First-principles data

* OH⁻-induced splitting of MoO₂(OH)-OMoO₂OH (MoO₃ model cluster) at its Mo–O bond under aqueous conditions, reactants plus 2 explicit H2O, etchant conc. 1 M, hydrolysis route: LC-ωPBE-D3(BJ)/SMD//B3LYP-D4 (remark: this method missed its lab check; the change with temperature is unreliable; the metal has fewer neighbors than in many solids, so may react far more easily than its film; the metal may hold too few waters; ωB97M-V's barriers on metals are below measured ones; forms with a further bridge, which can be much lower, were left out) log10 of the Eyring rate constant per bond (s⁻¹) at 80 °C and 1 M etchant 8.7